Simulation summary

- O vacancy with Mg in place of Hf beside it near the interface of amorphous HfO2 on amorphous In2O3, d_int = 0.6 Å (in a-In2O3, from interface #1): DFT-r2SCAN (remark: one site in one model; a metastable level in HSE06; the glass itself may hold the carrier; a nearby site is lower; a lower state of another sort isn't counted; the same calculation in HSE06 missed its lab check) transition level above valence band of amorphous In2O3 (+1/0) 0.49 eV